First-principles data

Compound, Space group, Case, Functional, Remark, Result, experiment
Zr3Ru4In, R-3m, "(0001) surface, top layer Ru, then Zr", r²SCAN, -, workfunction 3.89 eV, -
dolomite-type MgSn(BO3)2, -, self-trapped hole (STH), r²SCAN, -, polaron self-trapping energy 0.70 eV; height of the level above the top of the valence band 1.93 eV; distortion energy E_dist 1.23 eV; hopping barrier 0.07 eV, -
CaF2, Fm-3m, nearest-neighbor O_F–F_i pair, r²SCAN, -, (0/-1) CTL above the VBM 2.60 eV, -
WSe2, -, "Cu_i migration, bulk 2H, +1 charge state", RPA+ on r2SCAN's orbitals, this method missed its lab check, ΔEm for migration in the (0 0 1) plane 0.41 eV, -
YCu2O4, C2/c, "(11-1) surface, top layer O, then O and 3 Cu, from the bulk band edges", HSE06, -, E_vac − E_VBM 8.62 eV, -
BaAg2SiS4, I222, "(010) surface, top layer 2 S, then BaAg2Si", r²SCAN, -, surface energy 0.35 J m-2, -
Pd5Al3, Pbam, -, r²SCAN, -, mean atomic volume 14.3 Å³ per atom, -
LaNi2Al3, Cmcm, dilute Sn solute, r²SCAN, it replaces Al, solution energy at the solubility limit 1.16 eV; ΔV 7.3 Å³ per solute atom, -
Nb3TeCl7, P-3m1, -, HSE06, -, theoretical monolayer band gap 1.67 eV, -
Sc8Te3, C2/m, "(100) surface, top layer Te (out of ScTe2), then Te, Sc, ScTe, 2 Sc, Te, Sc, Sc, Sc, Sc, Sc, Sc, Te, 2 Sc, ScTe, Sc, Te, ScTe2 and Sc and, on the other side, top layer ScTe (out of ScTe2), then Sc, Sc, Sc, Sc, Sc, Sc, Sc, ScTe, ScTe, Sc, Sc, Sc, Sc, Sc, Sc, Sc, ScTe2 and Te", r²SCAN, -, surface energy averaged over both terminations 0.97 J m-2; average tensile surface stress (τ11 + τ22)/2 0.7 N/m, -
Cd2SeS, P3m1, interstitial S, r2SCAN+rVV10 with HSE06 band edges, -, number of unpaired spins in charge state +1 1; number of unpaired spins in charge state 0 0.00, -
In2W3O12, Pbcn, -, r²SCAN, -, energy above hull (E_hull) 9 meV/atom; cohesive energy 5.86 eV per atom; density ρ 5.07 g/cm3; heat of formation with spin-orbit effects included -2.159 eV per atom, -
Ag2VO2(AsO4), P-1, "Va_Ag center, site 2i at 0.11 0.39 0.21", r2SCAN with HSE06 band edges, further charges may be stable, (0/-1) CTL above the VBM 0.85 eV; (0/-1) CTL below the CBM 2.06 eV, -
Sm(SeO3)Cl, Pnma, Zr_Sm center, r2SCAN with HSE06 band edges, further charges may be stable, "ZPL for capture of a valence-band hole (initial charge state -1) 3.83 eV; relaxation energy for hole capture in charge state -1 1.21 eV; ⟨ħω⟩ (h⁺ capture, initial q = -1) 60 meV; classical activation energy for non-radiative capture of a hole by the defect with charge -1 1.41 eV; PL band maximum ħω_max for radiative capture of a VBM hole in charge state -1 2.62 eV; emission bandwidth at 300 K for hole capture by a center of charge -1 0.70 eV", -
Mg2P2Se6, C2/m, "(001) surface, ending in 3 Se over P, from the bulk band edges", HSE06, -, EA 3.64 eV, -
ordered Ga0.875Al0.125As, F-43m, "v_As center, site 16e at 0.88 0.88 0.88", HSE06, further charges may be stable, (+3/+1) CTL above the VBM 0.18 eV; (+3/+1) CTL below the CBM 1.28 eV; (+1/-1) CTL above the VBM 0.89 eV; (+1/-1) CTL below the CBM 0.58 eV; (-1/-3) CTL above the VBM 1.31 eV; (-1/-3) CTL below the CBM 0.15 eV, -
Ba3TiS5, I4/mcm, "interstitial S, in the growth that favours it most", r2SCAN+rVV10 with HSE06 band edges, -, ΔHf (EF = E_VBM + Eg/2) 0.79 eV, -
NaGe3P3, Pmc21, "(110) surface, top layer P, then Na", r²SCAN, -, energy of filled surface states above the top of the valence band 0.19 eV; empty surface state depth below EC 0.27 eV; azimuthally averaged tensile surface stress 0.7 N/m, -
cristobalite-type BAsO4, I-4, -, r2SCAN with HSE06 band edges, only lower bounds, p-type doping limit above the VBM 1.67 eV; n-type Fermi-level limit below the conduction band edge 1.48 eV, -
ordered Ca3SbAs0.5P0.5, P21/c, Sb_P center, HSE06, further charges may be stable, (+2/0) CTL above the VBM 0.11 eV; (+2/0) CTL below the CBM 1.58 eV, -
BxGa1−xN (x = 0.75), P63/mmc, random solid solution, HSE06, "The cell didn't keep the structure that is given, since its atoms moved up to 1.3 Å from their sites, so its values are those of a distorted form", theoretical band gap Eg 4.23 eV, -
BaLaAuTeSe2, Cmcm, "vanadium at the lanthanum position, in the growth that favours it most", r2SCAN+rVV10 with HSE06 band edges, further charges may be stable, energy of formation for net charge +2 with the electron chemical potential at the VBM 1.63 eV; energy of formation for net charge +1 with the electron chemical potential at the VBM 1.18 eV; energy of formation for net charge 0 with the electron chemical potential at the VBM 1.20 eV; energy of formation for net charge -1 with the electron chemical potential at the VBM 1.76 eV, -
NaBS2, R-3c, "P_S center, site 18e at 0.88 0 0.25", r2SCAN with HSE06 band edges, -, (+1/0) CTL above the VBM 0.37 eV; (+1/0) CTL below the CBM 3.13 eV; (0/-1) CTL above the VBM 1.09 eV; (0/-1) CTL below the CBM 2.40 eV, -
10H-ZnS, -, "(21-30) surface, top layer Zn3S3, then Zn4S4, from the bulk band edges", r²SCAN, -, EA 3.70 eV, "ZnS (zincblende, F-43m): electron affinity 3.9 eV"